transition-state theory on optB88-vdW//r2SCAN+rVV10 (no better than guessing on published processes) predicts that the initial uptake of bis(cyclopentadienyl)ruthenium after the inhibitor butylphosphonic acid (100 Pa; a layer with a one-molecule gap in each cell wherever it stays) on bare TiN(100) versus amorphous SiO2 with 4.1 OH per nm² (precursor at 10 Pa) (remark: r2SCAN+rVV10 missed its lab check on sticking probabilities; first steps on ideal surfaces, not a film's selectivity; one patch of a glass that a learned potential made; the limits are for a further step that takes 1 s or no time; the slab has a lower form; this approach missed its lab check on selectivity; uptake on TiN(100) may be too low) has a lower limit of log10(uptake rate on TiN(100) / uptake rate on SiO2) at 150 °C of -26.9 and a log10 of the TiN(100)/SiO2 uptake rate ratio, upper limit, at 150 °C of -12.7.